Task: estimate the SG4 result for Al$_4$NP$_3$ (P$\bar{4}$m2).
Answer: incompressibility 104 GPa

Q: What does PBEsol give for La$_4$AsTe$_3$ (Cmmm)?
A: The incompressibility is 64 GPa.

Task: estimate the SevenNet-l3i5 (machine-learned potential) result for Mg$_3$ZnSi$_2$O$_8$ (R$\bar{3}$m).
Answer: incompressibility 165 GPa

Task: estimate the HSE06 result for In$_4$PBiSb$_2$ (Amm2).
Answer: incompressibility 46 GPa